{"compound": "CeCr4Mn3O12", "space_group": "Im-3", "system": "neutral Mn vacancy, 40-atom simulation cell", "method": "DFT (PBEsol)", "remark": "not the ground state", "density of states within about 0.4 eV of the Fermi level [states/eV per atom]": 0.524, "spin polarisation near the Fermi level [%]": 64.53, "net spin moment of the cell [μB]": 43, "largest spin moment on one atom [μB]": 3.293}
{"compound": "RuCoNi2Si8", "space_group": "Fmmm", "method": "DFT (PBEsol)", "density of states within about 0.4 eV of the Fermi level [states/eV per atom]": 0.304}
{"compound": "CaV3O8", "space_group": "C2/m", "method": "r2SCAN+rVV10", "density of states within about 0.4 eV of the Fermi level [states/eV per atom]": 0.137, "spin polarisation near the Fermi level [%]": 97.89, "largest spin moment on one atom [μB]": 0.788}
{"compound": "CoAlSi", "space_group": "P2_1/m", "method": "r2SCAN meta-GGA", "remark": "doubtful: the average over energy may be far from the value at the Fermi level itself, and can even change the other way", "density of states within about 0.4 eV of the Fermi level [states/eV per atom]": 0.424}
{"compound": "Ta3Nb2TiC6", "space_group": "P1", "method": "SCAN+rVV10", "density of states within about 0.4 eV of the Fermi level [states/eV per atom]": 0.317}
{"compound": "CaMg6Zn6", "space_group": "P6/mmm", "system": "Cd substituting for Mg (15-fold site), 1 in 18", "method": "BEEF-vdW", "density of states within about 0.4 eV of the Fermi level [states/eV per atom]": 0.331}
{"compound": "TiCo2Al2", "space_group": "I4/mmm", "method": "TM", "density of states within about 0.4 eV of the Fermi level [states/eV per atom]": 0.894, "spin polarisation near the Fermi level [%]": -30.70, "largest spin moment on one atom [μB]": 1.400}
{"compound": "Ti8CN4", "space_group": "R-3m", "system": "neutral N vacancy (site 2 of 2), 26-atom simulation cell", "method": "HSE06 hybrid DFT", "density of states within about 0.4 eV of the Fermi level [states/eV per atom]": 0.422}